First-principles data

trigonal WSiC2 (P3m1, no. 156), Nb_W (site 1 of 2), 1 out of 8 by LDA (remark: doubtful: it includes the strain energy of another functional's geometry) => energy of substitution -0.60 eV
cubic Ta3Pb (Pm-3n, no. 223), Zr_Ta, 1 out of 24 by PET-MAD-S 1.6 (machine-learned potential) => energy of substitution -0.46 eV